Formula & Space group & Theory & Result \\
\hline
Nb2CoTa5 & Imm2 & BEEF-vdW & electronic density of states near the Fermi level (within about 0.2 eV) 0.998 states/eV per atom \\
Cr3Co & Pm-3n & rSCAN & electronic density of states near the Fermi level (within about 0.2 eV) 0.888 states/eV per atom; spin polarisation of the electronic states near the Fermi level 3.14 %; maximum spin magnetic moment on a single atom 1.391 μ_B \\